* ZnSnO₂ in Pca2₁: hybrid DFT (HSE06) formation energy per atom -1.4 eV/atom